Simulation summary

SevenNet-0 (machine-learned potential) gives trigonal LaYSn2Sb2O12 in P31m a B0 of 111 GPa.
PET-OMat-S (machine-learned potential) predicts that FeCo4Si3 in Cmmm has a B0 of 199 GPa.
PBEsol gives orthorhombic ordered InP0.5As0.5 in Pca2_1 a B0 of 60 GPa.
MACE-MPA-0 (machine-learned potential) gives tetragonal La2FeGaC in P4/mmm a B0 of 74 GPa.
GAM gives cubic NaAg3ZrS4 in P-43m a B0 of 23 GPa.
MACE-MPA-0 (machine-learned potential) predicts that rhombohedral Hf2WCr3 in R-3m has a B0 of 221 GPa.
PBEsol gives hexagonal RhZn2Ga in P6_3/mmc a B0 of 133 GPa.
PBEsol gives tetragonal Ti4CoGe3 in I4/mcm a B0 of 156 GPa.
PBEsol gives Pd8SnSb2 in C2/m a B0 of 157 GPa.
PET-OMat-S (machine-learned potential) gives Ta7NbC4 in P3m1 a B0 of 230 GPa.
PET-MAD-S 1.6 (machine-learned potential) predicts that half-Heusler TiRhSb in F-43m has a B0 of 143 GPa.
rVV10 predicts that rhombohedral NbV3Te8 in R-3m has a B0 of 31 GPa.
PET-MAD-S 1.6+D3(BJ) (machine-learned potential) gives monoclinic ordered W0.4Mo0.6S0.4Se1.6 in Cm a B0 of 42 GPa.
PBEsol predicts that tetragonal VWGe4 in P4/mmm has a B0 of 169 GPa.
MACE-MPA-0 (machine-learned potential) predicts that rhombohedral Y2SnN in R-3m has a B0 of 75 GPa.
PBEsol predicts that body-centered cubic Mo has a B0 of 280 GPa. Experiment gives it a bulk modulus of 261 GPa (fiber).
MACE-MPA-0 (machine-learned potential) gives tetragonal MgNi2Ga in P4/mmm a B0 of 109 GPa.
BEEF-vdW predicts that ZrPt6Ag in P4/mmm has a B0 of 185 GPa.
r2SCAN gives monoclinic Ba3Sr3BiSb2Cl3 in Cm a B0 of 21 GPa.
PBEsol gives orthorhombic MgHg2SSe2 in Cmc2_1 a B0 of 52 GPa.
r2SCAN gives orthorhombic In3BP4 in Pmm2 a B0 of 78 GPa.
PET-OMat-S (machine-learned potential) gives monoclinic ordered Nb2Se1.5S1.5 in Pm a B0 of 72 GPa.
MACE-MPA-0 (machine-learned potential) gives tetragonal ErScP2O8 in I-4m2 a B0 of 140 GPa.
PBEsol predicts that NaTaN2 in I-42d has a B0 of 69 GPa.
PBEsol predicts that BPSe4 in I-4 has a B0 of 31 GPa.
MACE-MPA-0 (machine-learned potential) predicts that orthorhombic IrSbTe in Pca2_1 has a B0 of 122 GPa.
MACE-MPA-0 (machine-learned potential) gives RuCuAl2 in Fm-3m a B0 of 187 GPa.
PBEsol predicts that cubic Mg4SeO3 in Pm-3m has a B0 of 110 GPa.
PBEsol predicts that rhombohedral Pd2NiSn4 in R-3m has a B0 of 109 GPa.
PET-OMat-S (machine-learned potential) gives monoclinic Pt3Cu7 in C2/m a B0 of 175 GPa.
PET-OMat-S (machine-learned potential) predicts that orthorhombic BaAl2S2Se2 in Cccm has a B0 of 29 GPa.
MACE-MPA-0 (machine-learned potential) gives Ba4Ir2O9 in P-3m1 a B0 of 74 GPa.